Simulation summary

When Cr$_2$Rh$_6$Pt (space group C2/m) is calculated with r²SCAN, the net magnetic moment μ is 0.00 Bohr magnetons per atom.
We ran r²SCAN on CsK$_2$PdF$_6$ (space group P2$_1$/c) and found that its net magnetic moment μ is 0.10 Bohr magnetons per atom.
We ran r²SCAN on Nb6MnRu5 (space group Immm) and found that its net magnetic moment μ is 0.00 Bohr magnetons per atom.
When Y$_3$MgNi$_{14}$ (space group R3m) is calculated with r²SCAN, the net magnetic moment μ is 0.23 Bohr magnetons per atom.
We ran r²SCAN on La4Ga3Si (space group Pmm2) and found that its net magnetic moment μ is 0.17 Bohr magnetons per atom.
We ran r2SCAN+rVV10 on NaCeSe$_4$ (space group P4/nbm) and found that its net magnetic moment μ is 0.17 Bohr magnetons per atom.
When NaAgCuF$_6$ (space group P4$_2$nm) is calculated with r2SCAN+U, the net magnetic moment μ is 0.00 Bohr magnetons per atom.
When K$_2$Na$_2$F$_5$ (space group C2/m) is calculated with r²SCAN, the net magnetic moment μ is 0.11 Bohr magnetons per atom.
We ran r²SCAN on KCuPO4 (space group Cmce) and found that its net magnetic moment μ is 0.00 Bohr magnetons per atom.
We ran r2SCAN+rVV10 on MgCr$_2$Te$_4$ (space group Fd$\bar{3}$m) and found that its net magnetic moment μ is 0.86 Bohr magnetons per atom.
We ran r²SCAN on Hf3Co8Ni (space group R3m) and found that its net magnetic moment μ is 0.88 Bohr magnetons per atom.
We ran r2SCAN+U+rVV10 on MnScCl$_5$ (space group C2/c) and found that its net magnetic moment μ is 0.00 Bohr magnetons per atom.
We ran r²SCAN on CaRhPd (space group Imma) and found that its net magnetic moment μ is 0.07 Bohr magnetons per atom.
When Sc2Fe5ZnB2 (space group P4/mbm) is calculated with r²SCAN, the net magnetic moment μ is 0.82 Bohr magnetons per atom.
When Mn2MoGa (space group P4/mmm) is calculated with r²SCAN, the net magnetic moment μ is 1.38 Bohr magnetons per atom.
We ran r²SCAN on TaFeAl (space group Amm2) and found that its net magnetic moment μ is 0.32 Bohr magnetons per atom.
When ULa10S16 (space group P-4) is calculated with r²SCAN, the net magnetic moment μ is 0.12 Bohr magnetons per atom.
When Mg2Co12B7 (space group Pm) is calculated with r²SCAN, the net magnetic moment μ is 0.17 Bohr magnetons per atom.
When Ni(C$_2$H$_8$N$_2$)(C$_2$O$_4$) (space group C2/m) is calculated with r2SCAN+rVV10, the net magnetic moment μ is 0.00 Bohr magnetons per atom.
When Sr$_2$Ni$_9$Ga (space group Cmmm) is calculated with r²SCAN, the net magnetic moment μ is 0.27 Bohr magnetons per atom.
We ran r²SCAN on GdCrS3 (space group Pnma) and found that its net magnetic moment μ is 0.00 Bohr magnetons per atom.
When Ti$_3$Mn$_2$Pt (space group P4/mmm) is calculated with r²SCAN, the net magnetic moment μ is 0.00 Bohr magnetons per atom.
When TlMnSbTe$_3$ (space group P2$_1$/m) is calculated with r2SCAN+rVV10, the net magnetic moment μ is 0.00 Bohr magnetons per atom.
We ran r²SCAN on NbMn3B2 (space group P6/mmm) and found that its net magnetic moment μ is 0.92 Bohr magnetons per atom.
We ran r²SCAN on Co$_4$CuGa$_{11}$ (space group P2/m) and found that its net magnetic moment μ is 0.10 Bohr magnetons per atom.
We ran r²SCAN on VCoRh (space group Cm) and found that its net magnetic moment μ is 0.20 Bohr magnetons per atom.
When Hf$_5$Co$_2$ (space group C2/c) is calculated with r²SCAN, the net magnetic moment μ is 0.00 Bohr magnetons per atom.
We ran r²SCAN on V$_5$NiPd$_4$ (space group P4/mmm) and found that its net magnetic moment μ is 0.00 Bohr magnetons per atom.
We ran r2SCAN+U on NiFe$_2$(PO$_4$)$_2$ (space group P2$_1$/c) and found that its net magnetic moment μ is 0.15 Bohr magnetons per atom.
When NaNi(SO4)2 (space group C2/m) is calculated with r2SCAN+U, the net magnetic moment μ is 0.08 Bohr magnetons per atom.
When BaGdO$_3$ (space group R$\bar{3}$c) is calculated with r²SCAN, the net magnetic moment μ is 1.20 Bohr magnetons per atom.
When CeMnAl$_2$ (space group Cmcm) is calculated with r²SCAN, the net magnetic moment μ is 0.00 Bohr magnetons per atom.